Simulation summary

Ag₂HgSnSTe₃ in Cm, #8, biaxially strained by +1.6% in the (010) plane by optB88-vdW (remark: doubtful: the gap is so narrow that the bands may be crossed or inverted) → theoretical electronic band gap 0.0 eV
rhombohedral S, at 4 GPa by r²SCAN → theoretical electronic band gap 2.1 eV [lab value: S (Fddd) at ambient pressure: band gap = 2.6 eV (300 K)]
In6PAs5 in C222, +1% biaxial strain in the (100) plane by HSE → theoretical electronic band gap 0.4 eV
YCoIn₅ in P4/mmm, #123, +2.4% strain along the [001] axis, no transverse cell relaxation by BLYP → theoretical electronic band gap 0.0 eV